{"compound": "amorphous SiO2 with 4.1 OH per nm²", "system": "Mo(C6H6)2 adsorbed on a full inhibitor layer of bis(dimethylamino)dimethylsilane (bound by SiMe2(NMe2)2 + H* → SiC4H12N* + C2H7N; 2.1 per nm²), less one molecule per cell,, 1.45 nm² cell", "method": "r2SCAN+rVV10", "remark": "not checked against measurements; a structure isn't fully relaxed; one patch of a glass that a learned potential made; the reference layer relaxed to a lower form; the slab has a lower form", "molecular adsorption energy (negative if bound) [eV]": -0.74}
{"compound": "bare molybdenum(110)", "system": "MoO2Cl2 adsorbed on a full inhibitor layer of (diethylamino)trimethylsilane (bound by SiMe3(NEt2) → C4H10N* + SiC3H9*; 1.3 per nm²), 1.54 nm² supercell", "method": "r2SCAN+rVV10", "remark": "not checked against measurements", "molecular adsorption energy (negative if bound) [eV]": -1.42}
{"compound": "bare ruthenium(0001)", "system": "benzaldehyde adsorbed, 1.01 nm² supercell", "method": "r2SCAN+rVV10", "molecular adsorption energy (negative if bound) [eV]": -3.85}
{"compound": "bare tungsten(110)", "system": "MoCl5 adsorbed on a full inhibitor layer of benzotriazole (bound by benzotriazole → C6H5N3*; 2.0 per nm²), 1.48 nm² supercell", "method": "rev-vdW-DF2//r2SCAN+rVV10", "remark": "not checked against measurements", "molecular adsorption energy (negative if bound) [eV]": -1.77}